Formula, Case, Theory, Remark, Transition-state energy referenced to the reactants at infinite separation [eV], Activation energy from the adsorbed state [eV], "Change in transition-state energy on inhibition, inhibited minus uninhibited, most favourable site on each surface [eV]"
amorphous SiO2 with 4.1 OH/nm², "reaction O-H* + MoOCl4 → O-MoOCl3* + HCl at a full inhibitor layer of butylphosphonic acid (bound by BuPO3H2 + OH* → PC4H10O3* + H2O; 3.4 per nm²), in-plane cell area 1.45 nm²", optB88-vdW//r²SCAN+rVV10, "not checked against measurements; from a constrained structure, not a true saddle; one patch of a glass that a learned potential made; the slab has a lower form; the true top may be higher", 2.08, 3.09, 2.49